{"compound": "InCu2PSe4", "space_group": "I-42m", "method": "r²SCAN+D4+SOC", "formation energy [eV per atom]": -0.17}
{"compound": "CoSn4", "space_group": "Ccce", "method": "MACE-MPA-0 (machine-learned potential)", "formation energy [eV per atom]": -0.05}
{"compound": "Ga3BN4", "space_group": "P-43m", "method": "DFT-r2SCAN", "formation energy [eV per atom]": -0.61}
{"compound": "ordered GaAs0.8P0.2", "space_group": "Imm2", "method": "r²SCAN+D3(BJ)", "formation energy [eV per atom]": -0.46}
{"compound": "MgSc2B6", "space_group": "P6/mmm", "method": "DFT-PBEsol", "formation energy [eV per atom]": -0.64}
{"compound": "MgY2HfO6", "space_group": "R-3", "method": "DFT-HSE06", "formation energy [eV per atom]": -3.43}
{"compound": "Zr4C2TeSe", "space_group": "P-6m2", "method": "WC", "remark": "doubtful: it includes the strain energy of another functional's geometry", "formation energy [eV per atom]": -1.20}
{"compound": "Li2HgSnSSe3", "space_group": "Cm", "method": "DFT-PBEsol", "formation energy [eV per atom]": -0.69}